At the SevenNet-l3i5 (machine-learned potential) level, Na6CO (P-6m2) shows a volume of 17.7 Å³/atom. According to PBE0, GaInSeTe (#156) has a calculated smallest direct gap of 1.381 eV. According to WC, Li2InMg (Fm-3m) (at 2 GPa) has a density of states within about 0.2 eV of the Fermi level of 0.286 states/eV per atom. At the PBEsol level, Ca2ScTaO6 (calcium scandium tantalum oxide) (#123) (remark: without LO-TO splitting) shows a highest zone-center phonon of 828 cm-1.